When Ba2CuSb2 [C2/m] is calculated with r2SCAN+rVV10, the B/G is 1.62, the longitudinal wave velocity is 3.59 km/s, the transverse sound velocity is 2.09 km/s, the mean sound velocity vm is 2.32 km/s, the θ_Debye is 216 K and the minimum lattice contribution to the thermal conductivity is 0.42 W/(m K).